Simulation summary

crystal  system  theory  Bader charge of the B atom (in the top atomic layer (a covered site)) [e]  Bader charge of the B atom (in the top atomic layer (a threefold site)) [e]  Bader charge of the B atom in the third atomic layer [e]  Bader charge of B in layer 5 [e]
H-covered AlN(0001)  neutral B atom on Al's site, H on three top atoms in four, 1.00 nm² cell  r²SCAN+rVV10  2.08  2.26  2.19  2.18